MoTaW4 (space group Cmmm) was studied in GGA-PBEsol, where its θ<sub>D</sub>^el equals 371.6 K.